orthorhombic NbW$_2$B(111) (Cmcm, no. 63) by DFT (PBEsol) → surface formation energy 3.47 J m⁻²
rhombohedral Cu$_6$Ge(10$\bar{1}$0) (R$\bar{3}$m, no. 166) by r2SCAN meta-GGA → surface formation energy 1.41 J m⁻²
orthorhombic CuHgBeAlTe$_4$(011) (P222$_1$, no. 17) by r2SCAN+rVV10 → surface formation energy 0.44 J m⁻²
orthorhombic YIn$_2$(PO$_4$)$_3$(310) (Imma, no. 74) by r2SCAN meta-GGA → surface formation energy 0.91 J m⁻²
cubic Na$_4$IrPt$_6$Ga$_6$(111) (Im$\bar{3}$m, no. 229) by r2SCAN meta-GGA → surface formation energy 0.92 J m⁻²
monoclinic Na$_3$Cd$_2$SbO$_6$(131) (C2/m, no. 12) by r2SCAN meta-GGA → surface formation energy 0.77 J m⁻²
CsCl-type LuPd (Pm-3m), (111) surface by r2SCAN+rVV10 → surface formation energy 1.61 J m⁻²
hexagonal Dy$_3$(SeO$_3$)$_4$F(10$\bar{1}$0) (P6$_3$mc, no. 186) by r2SCAN meta-GGA → surface formation energy 0.49 J m⁻²